Simulation summary

| Compound | Symmetry | System | Theory | Remark | Result |
|---|---|---|---|---|---|
| KICl₂ | No. 166 | neutral H interstitial, 28-site supercell | DFT (PBEsol) | - | net spin magnetisation per cell 1 μB; largest single-site spin moment (m_max) 0.243 μB |
| MgAu2F8 | P21/c | Bi substituting for Mg, 1 in 4 | r2SCAN+D4 | - | net spin magnetisation per cell 1 μB; largest single-site spin moment (m_max) 0.616 μB |
| wolframite-type GaTaO₄ | - | Pt dopant on a Ga site, Pt doping level: 25% | optB88-vdW | - | net spin magnetisation per cell 0.969 μB; largest single-site spin moment (m_max) 0.510 μB |
| CaMnGe2O7 | C2 | V substituting for Ge, 1 in 6 | DFT (PBEsol) | - | net spin magnetisation per cell 10 μB; largest single-site spin moment (m_max) 3.227 μB |
| Ga2Al3BN6 | R3 | neutral Al vacancy, 48-atom cell | r2SCAN+D4 | - | net spin magnetisation per cell 3 μB; largest single-site spin moment (m_max) 0.524 μB |
| double perovskite Ba₂MoNiO₆ | - | neutral Li interstitial, 40-site supercell | DFT (PBEsol) | not the ground state | net spin magnetisation per cell 7 μB; largest single-site spin moment (m_max) 1.452 μB |
| W₂Mo₂SSe₇ | No. 156 | Fe dopant on a W site (site 2 of 2), site fraction 1/6 | HSEsol | - | net spin magnetisation per cell 2 μB; largest single-site spin moment (m_max) 3.129 μB |
| Fe5Si3 | P63/mcm | Sb substituting for Fe (15-fold site), 1 in 20 | r2SCAN+rVV10 | doubtful | net spin magnetisation per cell 33.48 μB |
| KNaNb₂O₆ | No. 6 | N dopant on an O site (site 1 of 6), site fraction 1/24 | DFT (PBEsol) | - | net spin magnetisation per cell 1 μB; largest single-site spin moment (m_max) 0.554 μB |
| Mn2CoGa | F-43m | V substituting for Co, 1 in 8 | r2SCAN+rVV10 | doubtful | net spin magnetisation per cell 60.03 μB; largest single-site spin moment (m_max) 3.688 μB |
| Rb₂K₂HgP₂ | No. 166 | In dopant on a Hg site, site fraction 1/4 | HSE06 hybrid DFT | doubtful | net spin magnetisation per cell 1 μB |
| Ga₂Al₂NP₃ | No. 156 | C dopant on a P site (next to 1 Al and 3 Ga), C doping level: 16.7% | SCAN+rVV10 | doubtful | net spin magnetisation per cell 0.152 μB; largest single-site spin moment (m_max) 0.033 μB |
| Ba₃HfTi₂O₉ | No. 38 | N dopant on an O site (next to 2 Ti), N doping level: 5.56% | DFT (PBEsol) | - | net spin magnetisation per cell 0.999 μB; largest single-site spin moment (m_max) 0.494 μB |
| eulytite (Bi₄Si₃O₁₂) | - | Hf dopant on a Bi site, site fraction 1/8 | r2SCAN meta-GGA | - | net spin magnetisation per cell 1 μB; largest single-site spin moment (m_max) 0.060 μB |
| Ti2HgCl4 | P-1 | Se substituting for Cl (site 2 of 2), 1 in 16 | HSE06+D3(BJ) | - | net spin magnetisation per cell 1 μB; largest single-site spin moment (m_max) 1.377 μB |
| SnGe7Se7Te | Pmm2 | neutral Se vacancy (site 3 of 5), 32-atom cell | DFT-LDA | - | net spin magnetisation per cell 0.000 μB; largest single-site spin moment (m_max) 0.000 μB |
| CsAlF₄ | No. 189 | Si dopant on an Al site, site fraction 1/6 | r2SCAN+D3(BJ) | doubtful | net spin magnetisation per cell 0.333 μB; largest single-site spin moment (m_max) 0.007 μB |
| MgV2P2O10 | C2/m | neutral P interstitial, 30-atom cell | PBEsol+SOC | - | net spin magnetisation per cell 7 μB; largest single-site spin moment (m_max) 2.163 μB; maximum absolute local orbital moment 0.066 μB |
| Sr₄NiO₆ | No. 167 | Se dopant on an O site, Se doping level: 8.33% | r2SCAN+SOC | doubtful: the moment doesn't fit the electron count, so bands are partly filled on this k-mesh | net spin magnetisation per cell 0.666 μB; largest single-site spin moment (m_max) 0.392 μB; maximum absolute local orbital moment 0.029 μB |
| BaTi2HfO6 | Pmn21 | Y substituting for Ba, 1 in 4 | HLE16 | - | net spin magnetisation per cell 9.001 μB; largest single-site spin moment (m_max) 1.165 μB |
| LiTl2GaF6 | P-3m1 | neutral F vacancy, 30-atom cell | r2SCAN+rVV10 | - | net spin magnetisation per cell 1 μB; largest single-site spin moment (m_max) 0.139 μB |
| MoSTe | No. 187 | neutral S vacancy defect, 54-site supercell | r2SCAN+rVV10 | doubtful: the moment doesn't fit the electron count, so bands are partly filled on this k-mesh | net spin magnetisation per cell 3.507 μB; largest single-site spin moment (m_max) 0.793 μB |
| TlSnBr₃ | No. 161 | Hg dopant on a Tl site, site fraction 1/6 | DFT-LDA | doubtful | net spin magnetisation per cell 0.271 μB; largest single-site spin moment (m_max) 0.026 μB |
| HMnCl₃ | - | In dopant on a Mn site in a sheet, site fraction 1/6 | DFT-LDA | not the ground state; doubtful | net spin magnetisation per cell 24 μB; largest single-site spin moment (m_max) 4.789 μB |
| Sr₃BSbO₃ | No. 194 | Se dopant on a Sb site, site fraction 1/6 | r2SCAN+D3(BJ) | - | net spin magnetisation per cell 0.912 μB; largest single-site spin moment (m_max) 0.020 μB |
| MgGeP₂O₈ | No. 12 | neutral H interstitial, 48-site supercell | r2SCAN meta-GGA | doubtful | net spin magnetisation per cell 0.926 μB; largest single-site spin moment (m_max) 0.121 μB |
| LaNbO₄ | No. 88 | Al dopant on a Nb site, site fraction 1/8 | N12 | - | net spin magnetisation per cell 2.002 μB; largest single-site spin moment (m_max) 0.353 μB |
| WN₂ | No. 227 | Nb dopant on a W site, site fraction 1/8 | TASK | doubtful | net spin magnetisation per cell 0.183 μB; largest single-site spin moment (m_max) 0.020 μB |
| AgCo₂GaF₈ | No. 65 | neutral Ga-on-Co antisite, 24-site supercell | r2SCAN meta-GGA | not the ground state | net spin magnetisation per cell 8.074 μB; largest single-site spin moment (m_max) 2.624 μB |
| CdGa₂O₄ | No. 111 | neutral Cd vacancy defect, 28-site supercell | MS-B86bl | - | net spin magnetisation per cell 2 μB; largest single-site spin moment (m_max) 0.406 μB |
| LaHCl₂ | No. 194 | neutral La vacancy defect, 32-site supercell | MVS | - | net spin magnetisation per cell 1 μB |
| defect chalcopyrite HgAl₂S₄ | - | neutral Hg-on-S antisite, 35-site supercell | DFT (PBEsol) | - | net spin magnetisation per cell 2 μB; largest single-site spin moment (m_max) 0.165 μB |